amorphous In-Ga-O with In:Ga = 2:1, O atom (bonded to 2 In and 1 Ga at 1.88 to 2.13 Å), undefected host, quenched structure no. 8
functional: r2SCAN
remark: such values missed their lab check; a learned potential made the glass
quadrupole coupling C_Q of ¹⁷O: -3.42 MHz
field-gradient asymmetry η: 0.87

glassy Ga2O3, Ga atom (bonded to 5 O; 3.77 Å from the defect) at an O vacancy holding one H (charge -1; as H on metal; the missing O was bonded to 3 Ga; nearest metals Ga at 1.4 Å, Ga at 1.5 Å, Ga at 2.6 Å, Ga at 2.8 Å and Ga at 3.4 Å)
functional: r2SCAN
remark: such values missed their lab check; a learned potential made the glass; the structure isn't a minimum in HSE06; metals trap two of the electrons
quadrupole coupling C_Q of ⁷¹Ga: 19.4 MHz
field-gradient asymmetry η: 0.35

(0001)-oriented α-Al2O3 with a hydroxylated surface (15.3 bridging OH sites/nm²), those unreacted O-H bonds that were held in place (16 per cell) around the step Ru(chd)(CO)3 → Ru(chd)(CO)2* + CO (chd = 1,3-cyclohexadiene), cell area 1.4 nm²
functional: finite-field PBEsol
remark: not checked against measurements; each bond is taken as a local mode
summed infrared intensity of their stretches (before the step, field normal to the surface): 85 km/mol

Ga7AlAs8 (space group F-43m), substitutional Re on the Al site, alloy with an ordered atomic arrangement
functional: HSE06
remark: spin-orbit coupling matters here, and is left out; less sure for a partly filled d or f shell
transition level above valence band (+1/0): 0.30 eV
transition level below conduction band (+1/0): 1.18 eV

amorphous indium gallium zinc oxide with an atomic ratio of In:Ga:Zn = 4:1:1, O atom (bonded to 3 In; 3.68 Å from the defect) at interstitial H (charge +1; as a hydroxyl; nearest metals Zn at 2.4 Å, Zn at 2.5 Å, In at 2.6 Å, Ga at 2.6 Å and Ga at 2.8 Å)
functional: LAK on r²SCAN geometries
remark: such values missed their lab check; a learned potential made the glass
quadrupole coupling C_Q of ¹⁷O: 5.47 MHz

atomic N adlayer on the Al-terminated Al3Ti(110) surface, 10.0 N/nm²
functional: r²SCAN+rVV10 on rescaled rev-vdW-DF2 geometries
remark: the same calculation in rev-vdW-DF2 missed its lab check on pure metals; the layer reconstructs the surface, and other reconstructions may be lower; metastable, as a structure with a displaced host atom lies over 1 eV lower
mean adsorption energy per N atom (N taken from gaseous NH3 minus 3/2 H2, negative if exothermic): -0.35 eV

product complex for the gas-phase ligand-exchange reaction ReCl5 + SiH(CH3)3 → ReHCl4 + SiCl(CH3)3, in the S = 1 spin state
functional: ωB97X-D3(BJ) (ωB97X-V for some structures)
entropy at 298 K and 1 bar relative to the separated reactants: -144.6 J/(mol K)

GeSe2 with an amorphous structure, one N2 molecule, single-cell bottleneck, center-to-nearest-atom distance 2.4 Å in the pristine glass, closest approach 2.90 Å between N and Se
functional: rev-vdW-DF2 on r²SCAN+rVV10 geometries
remark: not checked against measurements; a learned potential made the glass; counted from a lower form of the glass; the top is approximate, as no saddle converged
barrier to diffusion (highest point of the easiest path through the glass, relative to the lowest site): 1.02 eV

clean Ge(100)-p(2×2) with buckled dimers, C atom (bonded to O, and to Ge of the surface) of intact adsorbed CO, surface coverage 0.78 nm⁻²
functional: HSE06 ΔSCF on r²SCAN+rVV10 geometries
remark: not checked against measurements; less sure, as electrons probably drifted into a level that the hole pulls down
core-level C 1s binding-energy shift (relative to C bonded to O in gaseous CO): -4.52 eV

hexagonal La2O3 (space group P-3m1), substitutional vanadium on the La site, M_tot = 2 μ_B at q = 0, M_tot = 3 μ_B at q = -1
functional: DD-r²SCAN + one-dimensional multiphonon theory with HSE06 coupling
remark: one vibration describes it poorly; from an extrapolated curve; other routes probably dominate; such values missed their lab check badly, and real capture can be far faster
direct multiphonon capture cross-section at 300 K (electron capture at charge 0): 1.6e-17 cm²

reconstruction of clean monoclinic HfO2(001) in which 2 Cl were then put in place of O at 0.9 per nm², recoil ejection of Cl from the surface, topmost Cl, bonded to 1 surface Hf atom, initial velocity along the outward normal, 1.06 nm² supercell, T = 0 K
functional: HSE06 on r²SCAN geometries
remark: not checked against measurements
frozen-atom removal energy (to take neutral Cl far away with every atom frozen): 5.53 eV

GeS2 with an amorphous structure, reaction Ge-S + H2 → Ge-H + H-S of one molecule with one Ge-S bond, one site chosen for a low-lying TS, d(Ge–S) = 2.25 Å, ∠Ge–S–Ge = 104°, 4 S on the attacked Ge, 2 Ge on the leaving S
functional: PBE0-D3(BJ) on r²SCAN+rVV10 geometries
remark: the same calculation in r2SCAN+rVV10 missed its lab check on reaction energies; a learned potential made the glass; other bonds change too; includes a lasting rearrangement of the glass
reaction energy (from the free gas and the empty glass, negative if favourable): -0.24 eV